DFT results

Q: What does ωB97M-V//r2SCAN+rVV10 give for the reaction [C11H19O2]* + HfCl4 → Cl* + [C11H19O2]HfCl3 at a full inhibitor layer of 2,2,6,6-tetramethyl-3,5-heptanedione (enol) (bound by Hthd + NH2* → C11H19O2* + NH3; 1.7 per nm²), less one molecule per cell, on a-Si3N4 surface bearing 4.3 NH2 groups and 4.3 NH groups per nm² (simulation cell cross-section 1.16 nm²) (remark: not checked against measurements; its edge-sharing tetrahedra may be unusually reactive; one patch of a glass that a learned potential made; the reference layer relaxed to a lower form; the slab has a lower form)?
A: The transition-state energy relative to the separated reactants is 0.45 eV, the ΔE‡ (from the adsorbed state) is 2.71 eV, the reaction energy from the separated reactants to the adsorbed products is -1.68 eV and the reaction energy between isolated reactants and isolated products is -0.41 eV.

Task: estimate the r2SCAN+rVV10 result for the reaction CCTBA → Co2(CO)6* + C6H10* (CCTBA = dicobalt hexacarbonyl tert-butylacetylene) on bare Ru(0001) (1.01 nm² cell) (remark: this method missed its lab check on barriers; a higher saddle may lie on the way; crowded by its periodic images; the saddle covers only part of the step; the saddle may be that of another motion).
Answer: transition-state energy relative to the separated reactants -6.77 eV

Task: estimate the RPBE//r2SCAN+rVV10 result for the reaction SiH3(g) + Cl* → SiH3Cl(g) (abstraction by a radical) at a surface Si atom that is rebonded to a step on stepped Si(001)-2x1:Cl surface, SB steps, rebonded edge structure (periodic surface cell, 4.73 nm²) (remark: r2SCAN+rVV10 missed its lab check on barriers; a barrierless path may exist).
Answer: transition-state energy relative to the separated reactants -0.08 eV, reverse reaction barrier relative to the adsorbed product state 0.38 eV and overall activation energy, largest rise from any state to a later one, with desorption included 0.04 eV

Q: What does optB88-vdW//r2SCAN+rVV10 give for the reaction O-[C4H12NSi]* + HfCp2Cl2 → O-Hf(C5H5)2Cl* + [C4H12NSi]Cl (HfCp2Cl2 = dichlorobis(cyclopentadienyl)hafnium) at a full inhibitor layer of bis(dimethylamino)dimethylsilane (bound by SiMe2(NMe2)2 + H* → SiC4H12N* + C2H7N; 1.7 per nm²) on amorphous HfO2 surface bearing 6.7 OH groups per nm² (simulation cell cross-section 1.19 nm²) (remark: not checked against measurements; from a constrained structure, not a true saddle; one patch of a glass that a learned potential made)?
A: The transition-state energy relative to the separated reactants is 2.78 eV and the ΔE‡ (from the adsorbed state) is 3.67 eV.

Task: estimate the HSE06-D3(BJ)//r2SCAN+rVV10 result for the reaction O-H* + MoO2Cl2 → O-MoO2Cl* + HCl at a full inhibitor layer of 1,3-diisopropylimidazol-2-ylidene (bound by IiPr → IiPr*; 0.9 per nm²) on amorphous Al2O3 surface bearing 7.2 OH groups per nm² (simulation cell cross-section 1.11 nm²) (remark: not checked against measurements; one patch of a glass that a learned potential made; the slab has a lower form).
Answer: transition-state energy relative to the separated reactants -1.09 eV, ΔE‡ (from the adsorbed state) 0.79 eV, reaction energy from the separated reactants to the adsorbed products -1.87 eV and reaction energy between isolated reactants and isolated products -1.17 eV

Task: estimate the r2SCAN+rVV10 result for the reaction [C4H4N]* + HfCp(NMe2)3 → NMe2* + [C4H4N]Hf(C5H5)(NMe2)2* (HfCp(NMe2)3 = (cyclopentadienyl)tris(dimethylamido)hafnium) at a full inhibitor layer of pyrrole (bound by pyrrole → C4H4N* + ½ H2; 4.0 per nm²), less one molecule per cell, on clean Cu(111) (simulation cell cross-section 1.48 nm²) (remark: not checked against measurements; from a constrained structure, not a true saddle).
Answer: transition-state energy relative to the separated reactants -0.21 eV and ΔE‡ (from the adsorbed state) 0.96 eV

Task: estimate the HSE06-D3(BJ)//r2SCAN+rVV10 result for the reaction HfCl4 → HfCl3* + Cl* at a full inhibitor layer of aniline (bound by aniline + OH* → C6H6N* + H2O; 3.6 per nm²), less one molecule per cell, on (0001) surface of wurtzite CoO bearing 5.7 bridging OH groups per square nanometre, representing cobalt native oxide (simulation cell cross-section 1.40 nm²) (remark: not checked against measurements).
Answer: transition-state energy relative to the separated reactants -2.74 eV, ΔE‡ (from the adsorbed state) 0.19 eV, shift of the transition-state energy by the inhibitor, inhibited less uninhibited surface, each at its best site 0.23 eV and reaction energy from the separated reactants to the adsorbed products -2.86 eV

Task: estimate the rev-vdW-DF2//r2SCAN+rVV10 result for the reaction MoOF4 → MoOF3* + F* on clean W(110) (simulation cell cross-section 1.13 nm²) (remark: r2SCAN+rVV10 missed its lab check on barriers; a lower path may exist; other bonds change too).
Answer: transition-state energy relative to the separated reactants -3.50 eV

Task: estimate the r2SCAN+rVV10 result for the reaction O-H* + Ru(EtCp)2 → O-Ru(EtCp)* + EtCpH (Ru(EtCp)2 = bis(ethylcyclopentadienyl)ruthenium) at a full inhibitor layer of pivalic acid (bound by tBuCOOH + OH* → C5H9O2* + H2O; 2.8 per nm²), less one molecule per cell, on amorphous SiO2 surface bearing 4.1 OH groups per nm² (simulation cell cross-section 1.45 nm²) (remark: not checked against measurements; an unconfirmed saddle; one patch of a glass that a learned potential made; the slab has a lower form).
Answer: transition-state energy relative to the separated reactants 1.10 eV and ΔE‡ (from the adsorbed state) 2.05 eV

Q: What does PBE0-D3(BJ) on r2SCAN+rVV10 geometries give for the reaction Si-O + HF → Si-F + H-O of one molecule with one Si-O bond in borosilicate glass (BSG) with 4 B atoms per 15 Si atoms (Si30B8O72 cell) (minimum encountered when sampling such bonds) (remark: barely checked against measurements; the glass is a bond-switching model; probably about 0.2 eV too low, to judge by coupled cluster on molecules)?
A: The ETS (vs. free gas + empty glass) is 0.70 eV.

Task: estimate the rev-vdW-DF2 on r2SCAN+rVV10 geometries result for the reaction Si-O + H2 → Si-H + H-O of one molecule with one Si-O bond in organosilicate glass (SiCOH) with CH2 as a quarter of its bridges (modelled as Si32C16O48H32) (at one 1.63 Å bond picked for a low transition state, with the attacked Si bonded to 3 O and 1 C, and the leaving O to 2 Si at an angle of 138° to the bond) (remark: barely checked against measurements; the glass is a bond-switching model; probably about 0.2 eV too low, to judge by coupled cluster on molecules).
Answer: ETS (vs. free gas + empty glass) 2.10 eV and barrier to reaction from the molecule's energetically most favourable state beside the bond 2.24 eV

Q: What does r2SCAN on r2SCAN+rVV10 geometries give for the reaction Si-CH3 + CH3OH → Si-OCH3 + CH4 of one molecule with one Si-CH3 bond in low-k organosilicate glass (SiCOH) with a 2:3 CH3:Si ratio (Si27C18O45H54 supercell) (3-bond average, typical sites) (remark: barely checked against measurements; the glass is a bond-switching model; probably about 0.2 eV too low, to judge by coupled cluster on molecules)?
A: The ETS (vs. free gas + empty glass) is 2.08 eV and the barrier to reaction from the molecule's energetically most favourable state beside the bond is 2.10 eV.

Q: What does rev-vdW-DF2//r2SCAN+rVV10 give for the reaction MoO2Cl2 → MoO2Cl* + Cl* at a full inhibitor layer of butanal (bound by butanal → C4H7O* + ½ H2; 5.9 per nm²) on clean Mo(110) (simulation cell cross-section 1.54 nm²) (remark: not checked against measurements; from a constrained structure, not a true saddle; the inhibitors move aside, over an unknown barrier)?
A: The transition-state energy relative to the separated reactants is 1.25 eV.

Q: What does r2SCAN+rVV10 give for the reaction [C2H3O2]* + Mo(PhEt)2 → [C2H3O2]Mo(PhEt)* + PhEt (Mo(PhEt)2 = bis(ethylbenzene)molybdenum) at a full inhibitor layer of acetic acid (bound by AcOH → C2H3O2* + ½ H2; 5.6 per nm²) on bare TiN(100) (1.78 nm² cell) (remark: not checked against measurements; a spectator ligand has slipped on or left its metal; an unconfirmed saddle)?
A: The transition-state energy relative to the separated reactants is 3.03 eV and the ΔE‡ (from the adsorbed state) is 3.63 eV.

Task: estimate the rev-vdW-DF2//r2SCAN+rVV10 result for the reaction Hf(NMe2)4 → C8H23HfN4* + H* (by C-H scission; Hf(NMe2)4 = tetrakis(dimethylamido)hafnium) at a full inhibitor layer of bis(dimethylamino)dimethylsilane (bound by SiMe2(NMe2)2 → SiC4H12N* + C2H6N*; 1.3 per nm²) on bare C54-TiSi2(001) (1.57 nm² cell) (remark: not checked against measurements; the slab has a lower form).
Answer: transition-state energy relative to the separated reactants 0.97 eV, ΔE‡ (from the adsorbed state) 1.58 eV and shift of the transition-state energy by the inhibitor, inhibited less uninhibited surface, each at its best site 3.23 eV

Task: estimate the r2SCAN+rVV10 result for the reaction Hf(NMe2)4 → HfC8H24N4(H2)* (in which the surface's O-H bond parts, with what it took from the surface in brackets; Hf(NMe2)4 = tetrakis(dimethylamido)hafnium) at a full inhibitor layer of (dimethylamino)trimethylsilane (bound by SiMe3(NMe2) + H* → SiC3H9* + C2H7N; 2.7 per nm²), less one molecule per cell, on amorphous WO3 with 4.1 OH per nm² (a model of tungsten's native oxide) (1.46 nm² cell) (remark: not checked against measurements; an unconfirmed saddle; one patch of a glass that a learned potential made).
Answer: transition-state energy relative to the separated reactants -0.06 eV and ΔE‡ (from the adsorbed state) 0.70 eV

Task: estimate the r2SCAN on r2SCAN+rVV10 geometries result for the reaction Al-O + H2O → Al-OH + H-O of one molecule with one Al-O bond in amorphous MgAl2O4 (mean over 2 typical bonds) (remark: barely checked against measurements; a learned potential made the glass; probably about 0.2 eV too low, to judge by coupled cluster on molecules; the search is unsure in glasses with a metal; many such bonds gave no path; the molecule may have easier ways to react; at some sites the attacked bond doesn't fully break; at some sites a higher saddle may lie on the way).
Answer: ETS (vs. free gas + empty glass) 1.96 eV

Task: estimate the PBE0-D3(BJ) on r2SCAN+rVV10 geometries result for the reaction Si-H + H2 → Si-H + H2 of one molecule with one Si-H bond in a-SiCN:H with 39 at.% H (modeled as Si36N22C28H54) (Si–H 1.48 Å, one bond taken as typical, target Si bearing 1 H, 1 N and 2 C, outgoing H linked to 1 Si) (remark: barely checked against measurements; the glass is a bond-switching model; other bonds change too; probably about 0.2 eV too low, to judge by coupled cluster on molecules).
Answer: ETS (vs. free gas + empty glass) 2.46 eV and barrier to reaction from the molecule's energetically most favourable state beside the bond 2.63 eV

Q: What does PBE0-D3(BJ) on r2SCAN+rVV10 geometries give for the reaction Si-O + NH3 → Si-NH2 + H-O of one molecule with one Si-O bond in amorphous Al2SiO5 (at one 1.6 Å bond picked for a low product, with the attacked Si bonded to 4 O, and the leaving O to 1 Si and 1 Al at an angle of 156° to the bond) (remark: barely checked against measurements; a learned potential made the glass; other bonds change too; probably about 0.2 eV too low, to judge by coupled cluster on molecules; the search is unsure in glasses with a metal; the highest of 3 saddles; a higher saddle may lie on the way)?
A: The ETS (vs. free gas + empty glass) is 0.96 eV.

Task: estimate the rev-vdW-DF2 on r2SCAN+rVV10 geometries result for the reaction Si-O + H2 → Si-H + H-O of one molecule with one Si-O bond in Si2N2O glass (for one representative 1.64 Å Si–O bond, attacked Si coordinated by 1 O and 3 N, leaving O by 2 Si, Si–O–Si angle 157°) (remark: barely checked against measurements; a learned potential made the glass; probably about 0.2 eV too low, to judge by coupled cluster on molecules).
Answer: ETS (vs. free gas + empty glass) 2.86 eV and barrier to reaction from the molecule's energetically most favourable state beside the bond 2.76 eV

Q: What does optB88-vdW//r2SCAN+rVV10 give for the reaction O-H* + MoCl5 → O-MoCl4* + HCl at a full inhibitor layer of bis(dimethylamino)dimethylsilane (bound by SiMe2(NMe2)2 + H* → SiC4H12N* + C2H7N; 2.3 per nm²), less one molecule per cell, on hydroxylated monoclinic ZrO2(-111), with 4.5 bridging OH per nm² (1.33 nm² cell) (remark: not checked against measurements)?
A: The transition-state energy relative to the separated reactants is -1.82 eV, the ΔE‡ (from the adsorbed state) is 1.54 eV, the shift of the transition-state energy by the inhibitor, inhibited less uninhibited surface, each at its best site is 0.06 eV, the reaction energy from the separated reactants to the adsorbed products is -3.01 eV and the reaction energy between isolated reactants and isolated products is -2.65 eV.

Q: What does r2SCAN on r2SCAN+rVV10 geometries give for the reaction Si-F + HCl → Si-Cl + HF of one molecule with one Si-F bond in Si36F8O68 model of FSG (SiOF) containing 7 atom % F (3-bond average, typical sites) (remark: barely checked against measurements; the glass is a bond-switching model; probably about 0.2 eV too low, to judge by coupled cluster on molecules)?
A: The ETS (vs. free gas + empty glass) is 1.83 eV and the barrier to reaction from the molecule's energetically most favourable state beside the bond is 1.96 eV.

Q: What does HSE06-D3(BJ)//r2SCAN+rVV10 give for the etch step *InF4 + *O + HF(g) + HF(g) → *InF4-F + *O-H + HF(g) (HF splitting its H-F bond over InF4 and O, with a second HF as the proton's relay) on bixbyite-structure In2O3(111) fluorinated to 10.1 F per nm² (1.78 nm^2 surface supercell) (remark: not checked against measurements; a barrierless path may exist; a higher saddle may lie on the way; the saddle covers only a later part of the step; the saddle may be that of another motion; the surface has many forms, and lower ones may exist)?
A: The transition-state energy relative to the separated reactants is -1.25 eV.

Q: What does HSE06-D3(BJ)//r2SCAN+rVV10 with a ωB97M-V cluster correction give for the reaction O-H* + MoF6 → O-MoF5* + HF on 4H-SiC(0001), with one OH on each top Si atom (0.98 nm² cell) (remark: r2SCAN+rVV10 missed its lab check on barriers; a higher saddle may lie on the way; on the hexagonally stacked one of this polytype's two terraces)?
A: The transition-state energy relative to the separated reactants is -0.04 eV.